DFT results

the gas-phase dissociation PbS → Pb + S
functional: ωB97M-V//ωB97X-D3(BJ)
remark: not checked against measurements; an atom's spin-orbit lowering may be too small
bond dissociation energy at 0 K: 3.73 eV